Compound	Symmetry	System	Theory	Density of states within about 0.4 eV of the Fermi level [states/eV per atom]
ZrNbC₂	P4/nmm, No. 129	2/2 superlattice	PBE+SOC	0.318
Pt	-	-	LAK	1.520